Calculated properties

Formula	Case	Functional	Remark	Net Si growth per cycle (100 °C) [atoms/nm²]	Net Ti growth per cycle (100 °C) [atoms/nm²]	Net Si growth per cycle (200 °C) [atoms/nm²]	Net Ti growth per cycle (200 °C) [atoms/nm²]	Net Si growth per cycle (300 °C) [atoms/nm²]	Net Ti growth per cycle (300 °C) [atoms/nm²]
thermal ALD of TiSi2 on Si/Ti-terminated C54-TiSi2(131) (axes a < b < c) from Ti(N(CH3)2)2Cl2, then SiH4, then H2	doses: 10 Pa for 2 s then 100 Pa for 10 s then 100 Pa for 10 s, with 5 s purges	a mean-field microkinetic model on r²SCAN+rVV10//rev-vdW-DF2 (worse than guessing on published processes)	this model missed its lab check; growth from the precursor alone may be false; the model has no sink for the precursor's carbon, so any that stays limits growth; some by-products' volatility is assumed; saturation is unsure, as dense layers rebuild the surface; no growth of TiSi2, with solid Si3N4 favoured; that may be false, as this functional puts deposition too far uphill	0.00	0.00	0.00	0.00	0.013	0.0064